Simulation summary

| crystal | space group | case | method | remark | result |
|---|---|---|---|---|---|
| ZrTiSe3Te | No. 6 | 2D sheet, layer number N = 1 | LDA | doubtful: differences from other cells or methods may come from unequal k-meshes, smearings or other settings | density of states within about 0.2 eV of the Fermi energy 0.254 states/eV per atom |
| CdCuS2 | P3m1 | (11-20) surface, 3.8 Å film | PBEsol | - | density of states within about 0.2 eV of the Fermi energy 0.562 states/eV per atom |
| Rh2Al9 | - | slab cut parallel to the (001) plane, around 9 Å in thickness | revPBE | - | density of states within about 0.2 eV of the Fermi energy 0.393 states/eV per atom |
| SrLaPd4As4 | No. 12 | - | PBEsol | - | density of states within about 0.2 eV of the Fermi energy 0.380 states/eV per atom |
| LaIrSi3(100) | No. 107 | 4.3 Å thick film | PBEsol | - | density of states within about 0.2 eV of the Fermi energy 0.647 states/eV per atom |
| D019 Mg3Sn(0001) | - | 12.9 Å thick film | PBEsol | doubtful | density of states within about 0.2 eV of the Fermi energy 0.408 states/eV per atom |
| RuPt4(001) | No. 71 | 20.7 Å thick film | PBEsol | - | density of states within about 0.2 eV of the Fermi energy 1.174 states/eV per atom |
| CuZnS2 | P3m1 | - | PBEsol | - | density of states within about 0.2 eV of the Fermi energy 0.461 states/eV per atom; average Fermi velocity 4.011 10⁵ m/s |
| CdAl(10-10) | No. 166 | 6.0 Å thick film | PBEsol+D3(BJ) | doubtful | density of states within about 0.2 eV of the Fermi energy 0.500 states/eV per atom |
| Zr | No. 225 | - | r2SCAN | - | density of states within about 0.2 eV of the Fermi energy 1.410 states/eV per atom; average Fermi velocity 4.993 10⁵ m/s |
| Cu2Sb | P4/nmm | (001) surface, 18.5 Å film | PBE+D3(BJ) | doubtful | density of states within about 0.2 eV of the Fermi energy 0.382 states/eV per atom |
| WSnO4(100) | No. 65 | 6.8 Å thick film | RPBE | - | density of states within about 0.2 eV of the Fermi energy 0.227 states/eV per atom |
| RhCo(100) | No. 59 | 6.5 Å thick film | LDA | - | density of states within about 0.2 eV of the Fermi energy 1.742 states/eV per atom; degree of spin polarisation around E_F -17.15 %; highest spin magnetic moment among all atomic sites 1.662 μ_B |
| NiFe(11-20) | No. 187 | 4.9 Å thick film | PBEsol | - | density of states within about 0.2 eV of the Fermi energy 0.962 states/eV per atom; highest spin magnetic moment among all atomic sites 2.924 μ_B |
| NbWS4 | No. 8 | 2D sheet, 2-layer slab | PBE+D3(BJ) | - | density of states within about 0.2 eV of the Fermi energy 0.458 states/eV per atom |
| Hf2CN | No. 59 | - | PBE | - | density of states within about 0.2 eV of the Fermi energy 0.191 states/eV per atom |
| CrB-type YGe | No. 63 | - | PBEsol | - | density of states within about 0.2 eV of the Fermi energy 0.489 states/eV per atom; average Fermi velocity 4.701 10⁵ m/s |
| Rh3Te2(100) | No. 63 | 7.4 Å thick film | PBEsol | - | density of states within about 0.2 eV of the Fermi energy 0.531 states/eV per atom |
| TaSe2 | No. 194 | 2D sheet, 5-layer slab | r2SCAN | - | density of states within about 0.2 eV of the Fermi energy 0.770 states/eV per atom |
| bcc In(110) | - | 5.4 Å thick film | LDA | doubtful | density of states within about 0.2 eV of the Fermi energy 0.632 states/eV per atom |
| rock-salt NbC | Fm-3m | (001) surface, 17.7 Å film | PBE | - | density of states within about 0.2 eV of the Fermi energy 0.374 states/eV per atom |
| rock-salt TaC | Fm-3m | (110) surface, 12.6 Å film | PBEsol | - | density of states within about 0.2 eV of the Fermi energy 0.407 states/eV per atom |
| Mo | - | (001) film, about 8 Å thick, with Ag for the outermost Mo | PBE | - | density of states within about 0.2 eV of the Fermi energy 0.893 states/eV per atom |
| Ni3Cu3Al2(11-20) | No. 166 | 10.2 Å thick film | PBE | - | density of states within about 0.2 eV of the Fermi energy 0.551 states/eV per atom |
| Ga3NAs2 | No. 44 | - | r²SCAN+D4 | - | density of states within about 0.2 eV of the Fermi energy 0.017 states/eV per atom |
| Ag2NiSn | P4/nmm | (100) surface, 6.3 Å film | WC | - | density of states within about 0.2 eV of the Fermi energy 0.634 states/eV per atom |
| CoNiGeSi(010) | No. 31 | 10.5 Å thick film | PBE | - | density of states within about 0.2 eV of the Fermi energy 0.764 states/eV per atom |
| TiTaGe2Si2(100) | No. 5 | 10.6 Å thick film | LDA | - | density of states within about 0.2 eV of the Fermi energy 0.505 states/eV per atom |
| Mn3Fe4 | R-3m | (0001) surface, 5.6 Å film | PBEsol | doubtful | density of states within about 0.2 eV of the Fermi energy 1.058 states/eV per atom; degree of spin polarisation around E_F -2.26 %; highest spin magnetic moment among all atomic sites 2.670 μ_B |
| Ag3Sb | Pmmn | (100) surface, 9.8 Å film | r²SCAN+D4 | - | density of states within about 0.2 eV of the Fermi energy 0.152 states/eV per atom |
| Ru3Pt(100) | No. 44 | 5.4 Å thick film | PBE | - | density of states within about 0.2 eV of the Fermi energy 1.535 states/eV per atom |
| LuTiN2(110) | No. 123 | 4.5 Å thick film | PBE | - | density of states within about 0.2 eV of the Fermi energy 0.493 states/eV per atom |